{"compound": "CoCu5Ni", "space_group": "#15", "method": "HSE06 hybrid DFT", "DOS within ~0.4 eV of E_F [states/eV per atom]": 0.252, "near-E_F spin polarization [%]": -16.11, "highest spin magnetic moment among all atomic sites [Bohr magnetons]": 1.952}